formula & space group & case & functional & remark & electron effective mass [m_0] & expt. \\
\hline
ordered RbTa$_{0.5}$Nb$_{0.5}$O$_3$ & Pmm2 & - & PBE & doubtful & 0.51 & - \\
ordered In$_{0.75}$Ga$_{0.25}$S & - & two-dimensional (2D) nanosheet, in-plane strain: +0.5%, biaxial & PBE+D3 & - & 0.24 & - \\
ordered Hf$_{0.5}$Zr$_{0.5}$PCl & - & two-dimensional (2D) nanosheet & PBE & doubtful & 2.60 & - \\
Bi1 Ge1 Sb1 Te4 & R$\bar{3}$m & +1% [1$\bar{1}$00] uniaxial strain & LDA & - & 0.10 & - \\
cesium hexafluoroarsenate (CsAsF$_6$) & R$\bar{3}$ & constrained to the CsSbF$_6$ lattice & LDA & - & 0.85 & - \\
Hf1 O5 W1 & I4mm & constrained to the TiWO$_5$ lattice & LDA & - & 0.39 & - \\
ZrSSe & - & sheet & optB88-vdW & - & 0.44 & - \\
51R-silicon carbide & - & - & PBE & - & 0.49 & SiC (phase not stated): electron mass = 0.6 m_e (mean value) \\
ordered Sn$_{0.5}$Si$_{0.5}$O$_2$ & C2 & - & LDA & - & 0.60 & - \\
Cd4SSe2Te & Pm & - & SCAN & - & 0.09 & - \\
ordered W$_{0.5}$Mo$_{0.5}$SeTe & P3m1 & (0001) in-plane biaxial strain of +2%, no out-of-plane cell relaxation & MS2 & - & 0.83 & - \\
zinc-blende gallium phosphide & F$\bar{4}$3m & -1% [110] uniaxial strain & PBE+D3 & doubtful & 0.31 & GaP (F-43m): electron mass = 0.25 m_e (n-type, cyclotron mass, B along [100], pulsed-field cyclotron resonance) \\
ordered LiTa$_{0.5}$Nb$_{0.5}$O$_3$ & C2 & ε = +3% along [001], all other strain components zero & PW91 & doubtful & 4.93 & - \\
H4NF & P63mc & -0.5% biaxial strain in the (0001) plane & PBEsol & - & 0.54 & - \\
tin dioxide (SnO$_2$) & - & two-dimensional (2D) nanosheet, uniaxial strain of +1% in the sheet plane, transverse to the shortest primitive vector & PBEsol & - & 0.35 & - \\
sinoite (disilicon dinitride oxide) & - & -2.4% biaxial strain parallel to (001) & PBEsol+D3(BJ) & - & 0.45 & - \\
C2 Hf1 Si1 & Pm & - & LDA & doubtful: the gap is so narrow that the bands may be inverted & 0.68 & - \\
Bi1 Li6 Na1 O6 & R$\bar{3}$m & - & mBJ & - & 0.72 & - \\
YSc2In2N5 & Imm2 & +2% biaxial strain in the (001) plane, other dimensions held & LDA & - & 0.27 & - \\
magnesium pyrophosphate (Mg$_2$P$_2$O$_7$) & C2/m & constrained to the Mg$_2$As$_2$O$_7$ lattice & PBEsol & - & 0.44 & - \\
RbCa4AsO3 & P-6m2 & on the lattice of KCa4AsO3 & r2SCAN & - & 0.43 & - \\
ordered Ta$_{0.5}$Nb$_{0.5}$N & C2 & ε = -3.6% along [100], all other strain components zero & WC & doubtful: the gap is so narrow that the bands may be inverted & 0.46 & - \\
Ba3 S1 Se2 & P$\bar{6}$m2 & - & r2SCAN+D4 & - & 0.64 & - \\
In3Al2P3As2 & Cm & - & PBEsol & - & 0.08 & - \\